Formula & System & Theory & Highest harmonic wavenumber [cm-1] \\
\hline
[Ru(C3H4N2)2(H2O)4]2+ cation in aqueous media & octahedral, singlet, ligand bound by 2 ring N, protonated at ring N ×2; ligand, in any protonation state: imidazole & B3LYP-D4/C-PCM with no outer waters & 3813 \\